At the transition-state theory on PBEsol level, a single In adatom at an A step (with a square microfacet) of Pt(111) (remark: the same calculation in r2SCAN+rVV10 missed its lab check on barriers; the prefactor is assumed, and may be tenfold off) shows an exchange-mediated step-descent rate per path, 25 °C of 5.3 s⁻¹, an exchange-mediated step-descent rate per path, 100 °C of 1000 s⁻¹, an exchange-mediated step-descent rate per path, 250 °C of 420000 s⁻¹ and an exchange-mediated step-descent rate per path, 400 °C of 1.2e+07 s⁻¹.